Computed values

ωB97M-V/SMD//B3LYP-D4 gives the first transition state in the aqueous cleavage of the Si-O bond of Si(OSiH3)(OH)2-OSiH3 (a cluster model of SiO2) by H2O2 (keeping its O-O bond) (3 further explicit waters, etchant at 1 mol/L, associative path; at this point: Si-O forms and H transfer) a Si-O Wiberg bond order (bond to the leaving group) of 0.64, a q<sub>IAO</sub>(central Si) of 1.86 e, an IAO atomic charge on the departing O atom of -1.00 e and a Wiberg bond order of the Si–O bond being formed of 0.38. ωB97M-V/SMD//B3LYP-D4 predicts that the first intermediate in the aqueous cleavage of the Si-O bond of Si(OH)2-O in the ring Si(OH)2O(SiH2O)3 (a cluster model of SiO2) by acid hydrolysis with H3O⁺ (3 further explicit waters, etchant at 1 mol/L, associative path; at this point: adduct) has a Si-O Wiberg bond order (bond to the leaving group) of 0.61, a q<sub>IAO</sub>(central Si) of 1.89 e and an IAO atomic charge on the departing O atom of -1.03 e. ωB97M-V/SMD//B3LYP-D4 gives the first intermediate in the aqueous cleavage of the Si-O bond of Si(OH)3-OPO(OH)2 (a cluster model of phosphosilicate glass) by HF with H3O⁺ (3 further explicit waters, etchant at 1 mol/L, its parts already together, associative path; at this point: adduct) a Si-O Wiberg bond order (bond to the leaving group) of 0.50, a q<sub>IAO</sub>(central Si) of 1.96 e, an IAO atomic charge on the departing O atom of -0.97 e and a Wiberg index of the Si–F bond just formed of 0.52. ωB97M-V/SMD//B3LYP-D4 predicts that the intermediate in the aqueous cleavage of the Si-O bond of Si(OH)3-OZr(OH)3 (a cluster model of a silicate of Zr) by water (3 further explicit waters, in pure water, associative path; at this point: adduct) has a Si-O Wiberg bond order (bond to the leaving group) of 0.43, a q<sub>IAO</sub>(central Si) of 1.87 e and an IAO atomic charge on the departing O atom of -0.83 e. ωB97M-V/SMD//B3LYP-D4 predicts that the second transition state in the aqueous cleavage of the Si-O bond of Si(NHSiH3)(OSiH3)(OH)-OSiH3 (a cluster model of silicon oxynitride) by HF with H3O⁺ (3 further explicit waters, etchant at 1 mol/L, its parts already together, associative path; at this point: Si-O breaks and H transfer) has a Si-O Wiberg bond order (bond to the leaving group) of 0.18, a q<sub>IAO</sub>(central Si) of 1.94 e and an IAO atomic charge on the departing O atom of -0.88 e. ωB97M-V/SMD//B3LYP-D4 predicts that the first intermediate in the aqueous cleavage of the Si-O bond of Si(OSiH3)2(OCH3)-OSiH3 (a cluster model of SiO2) by water (helped by H3PO4) (3 further explicit waters, etchant at 1 mol/L, associative path; at this point: adduct) has a Si-O Wiberg bond order (bond to the leaving group) of 0.57, a q<sub>IAO</sub>(central Si) of 1.86 e and an IAO atomic charge on the departing O atom of -1.00 e. ωB97M-V/SMD//B3LYP-D4 predicts that the second transition state of H<sub>3</sub>PO<sub>4</sub>-aided water attack on the SiO<sub>2</sub> model cluster Si(OSiH<sub>3</sub>)<sub>2</sub>(OCH<sub>3</sub>)-OSiH<sub>3</sub> in aqueous solution (Si–O cleavage pathway) (3 further explicit waters, etchant at 1 mol/L, associative path; at this point: H transfer) has a Si-O Wiberg bond order (bond to the leaving group) of 0.72, a q<sub>IAO</sub>(central Si) of 1.87 e and an IAO atomic charge on the departing O atom of -1.00 e. ωB97M-V/SMD//B3LYP-D4 gives the first transition state (TS1) along the pathway by which HCl breaks the Si–O bond of SiF<sub>3</sub>-OSi(OH)<sub>3</sub> (a cluster representing SiO<sub>2</sub>) in water (3 further explicit waters, etchant at 1 mol/L, its parts already together, associative path; at this point: Si-Cl forms and Si-O forms) a Si-O Wiberg bond order (bond to the leaving group) of 0.68, a q<sub>IAO</sub>(central Si) of 1.92 e and an IAO atomic charge on the departing O atom of -1.02 e. ωB97M-V/SMD//B3LYP-D4 predicts that the first intermediate in the aqueous cleavage of the Si-O bond of Si(OH)3-OSi(OH)3 (a cluster model of SiO2) by water (helped by H3PO4) (3 further explicit waters, etchant at 1 mol/L, associative path; at this point: adduct) has a Si-O Wiberg bond order (bond to the leaving group) of 0.68, a q<sub>IAO</sub>(central Si) of 1.90 e and an IAO atomic charge on the departing O atom of -1.02 e. ωB97M-V/SMD//B3LYP-D4 predicts that the second intermediate in the aqueous cleavage of the Si-O bond of SiH(OH)2-OSiH3 (a cluster model of hydrogen silsesquioxane) by water (helped by H3PO4) (3 further explicit waters, etchant at 1 mol/L, associative path; at this point: adduct) has a Si-O Wiberg bond order (bond to the leaving group) of 0.47, a q<sub>IAO</sub>(central Si) of 1.61 e and an IAO atomic charge on the departing O atom of -0.99 e. ωB97M-V/SMD//B3LYP-D4 predicts that the second intermediate in the aqueous cleavage of the Si-O bond of Si(OH)3-OSiH3 (a cluster model of SiO2) by HF with H3PO4 (3 further explicit waters, etchant at 1 mol/L, its parts already together, associative path; at this point: adduct) has a Si-O Wiberg bond order (bond to the leaving group) of 0.37, a q<sub>IAO</sub>(central Si) of 1.93 e, an IAO atomic charge on the departing O atom of -0.85 e and a Wiberg index of the Si–F bond just formed of 0.53. ωB97M-V/SMD//B3LYP-D4 gives the second transition state for cleavage of the Si–O bond in the SiO<sub>2</sub> cluster model Si(OH)<sub>3</sub>-OSi(OH)<sub>3</sub> by HF<sub>2</sub>⁻ in water (4 further explicit waters, etchant at 1 mol/L, associative path; at this point: Si-O breaks and H transfer) a Si-O Wiberg bond order (bond to the leaving group) of 0.39, a q<sub>IAO</sub>(central Si) of 1.92 e and an IAO atomic charge on the departing O atom of -0.93 e.